DFT results

Ba3Mg3Sb2AsH3 in R3 by vdW-DF-C09 → lowest optical phonon at the zone centre (negative if imaginary) 69.86 cm⁻¹